crystal; system; theory; remark; activation energy from the adsorbed reactant [eV]
HCOOH(ads) → HCOO(ads) + H(ads) on MeCp-covered Rh(111) (1.9 MeCp/nm²); A = 1.57 nm²; RPBE//rev-vdW-DF2; the reactant is unbound in this method, so this means little; 0.26